According to DFT (PBEsol), the (11-20) surface of SiGe (P3m1) (5.9 Å film, hydrogen-capped) has a centre-to-centre vertical distance between the film's highest and lowest atoms other than hydrogen of 3.984 Å and a minimum interatomic distance excluding H atoms of 2.350 Å.
According to DFT (PBEsol), the (001) face of diamond-cubic germanium (film thickness: 4.3 Å, termination: H) has a centre-to-centre vertical distance between the film's highest and lowest atoms other than hydrogen of 2.749 Å and a minimum interatomic distance excluding H atoms of 2.431 Å.